DFT results

## Zn5SeS4 (space group I-4m2)
r2SCANh results
net magnetic moment: 0.00 μB/atom